Simulation summary

Formula; Space group; Case; Method; Remark; Result; lab value
YScAlN3; P3m1; (11-20) facet, 9.5 Å film; PBE; -; E_vac − E_CBM 2.2 eV; -
Cs2HfS3; P21/m; -; PBEsol; -; bulk modulus B 34 GPa; -
ordered Zr0.25Ti0.75O2; C222; neutral H_i, 36-atom cell; PBEsol; doubtful; "M_tot per cell 0.333 Bohr magnetons; maximum local spin moment 0.058 Bohr magnetons"; -
Ga5AlAs4Sb2; P1; -; WC; -; calculated E_gap (HOMO-LUMO) 0.106 eV; -
Sc2ZrAs2Se2; Pmmm; neutral As vacancy (6-fold site), 28-atom cell; PBEsol; -; electronic DOS in a window of about ±0.4 eV centered on the Fermi energy 0.465 states/eV per atom; -
NaBiSSe; R3m; -; AM05; without LO-TO splitting; top zone-centre optical mode 223 cm⁻¹; -
TaW2CN2; Amm2; -; PBE; -; bulk modulus B 365 GPa; -
alpha-Ga2O3; R-3c; -; HSE06@PBE; -; "calculated largest spacing between adjacent energy levels near the Fermi level 4.458 eV; calculated E_gap (HOMO-LUMO) 4.458 eV"; band gap = 5.1 eV (α, corundum)
AlBNP; P3m1; (11-20) facet, 4.8 Å film; HSE06@PBE; -; E_vac − E_CBM 3.6 eV; -
LiH2OBr; Cmcm; neutral V_Li (2-fold site), 40-atom cell; PBEsol; doubtful: the moment doesn't fit the electron count, so bands are partly filled on this k-mesh; "M_tot per cell 0.875 Bohr magnetons; maximum local spin moment 0.093 Bohr magnetons"; -
ScGaAl2As4; I4/mmm; C substituting for As (next to 2 Al, 2 Ga and 2 Sc), 1 in 16; PBEsol; -; electronic DOS in a window of about ±0.4 eV centered on the Fermi energy 0.364 states/eV per atom; -
Sn2GeSSe5; -; Sb substituting for Sn (next to 2 S and 4 Se) in a sheet, 1 in 6; HSE06; -; "calculated E_gap (HOMO-LUMO) 0.412 eV; maximum local spin moment 0.158 Bohr magnetons"; -
rutile titanium dioxide; P42/mnm; -; PBEsol; -; "cell parameter a 4.594 Å; lattice parameter c 2.943 Å; density 4.270 g/cm³; mean nearest-neighbour (NN) spacing 1.944 Å; mean nearest-neighbour (NN) distance of oxygen for a coordination number of 3 1.955 Å"; a = 4.594, c = 2.959 Å (rutile), density = 4.2 g/cm³ (rutile)
ordered MgIn2Sb0.5As0.5; Cc; -; PET-OMat-S (machine-learned potential); -; formation enthalpy -0.1 eV/atom; -
Hf2Ni8AsP3; Amm2; -; PET-OMat-S (machine-learned potential); -; "Hill shear modulus 76.64 GPa; polycrystalline Young's modulus (Hill) 202.7 GPa; maximum phonon frequency at Γ (simulation cell) 395.5 cm⁻¹; ΔH_mix relative to HfNi4As2 (P42/mnm) and HfNi4P2 (P42/mnm) 3.471 meV per atom; Poisson's ratio from the Hill-averaged bulk and shear moduli 0.322; aggregate compressional wave velocity V_P 5.548 km s⁻¹"; -
portlandite CaH2O2; -; 2D form, 1 layer; PBE+D3(BJ); -; ionisation energy 4.9 eV; -
A-type lutetium oxide; -; under -1.5% of biaxial strain in the (0001) plane; PBEsol; -; "cell parameter a 3.510 Å; lattice parameter c 5.814 Å"; -
hcp copper; P63/mmc; neutral N_i, under +2% of biaxial strain in the (0001) plane, 36-atom cell; PBEsol; -; largest atomic shift in the host crystal 0.117 Å; -
In3AlP4; P3m1; (11-20) surface, 6.1 Å film; PBEsol; -; surface energy per unit area 0.7 J m⁻²; -
ordered In1.5Al0.5O3; R3; neutral V_In (site 2 of 3), 40-atom cell; LDA; -; "mean radial shift ⟨Δr⟩ of the defect's first neighbours (negative if inward) 0.126 Å; largest atomic shift in the host crystal 0.326 Å"; -
Zn3S2Se; P3m1; -; PBEsol; -; "cell parameter a 3.850 Å; lattice parameter c 9.441 Å; density 4.647 g/cm³; mean nearest-neighbour (NN) spacing 2.335 Å; separation of the closest pair of atoms 2.312 Å"; -
willemite-II silicon nitride; -; Al_Si, 1 in 12; PW91; doubtful: a missing or small moment may come from starting with too little spin, or none; "M_tot per cell 0.000 Bohr magnetons; maximum local spin moment 0.000 Bohr magnetons"; -
InGa4AlN6; P3m1; neutral In_Ga (site 2 of 4), 36-atom cell, from the pure elements; SevenNet-l3i5 (machine-learned potential); -; ΔE_f 1.3 eV; -
TaVN2; Imm2; (100) facet, 7.1 Å film; PBEsol; -; work function Φ 4.3 eV; -